orthorhombic Ta2MnB2 [Immm, No. 71] was studied in DFT-r2SCAN, where its average imaginary part of the interband relative permittivity (800–2500 nm) equals 41.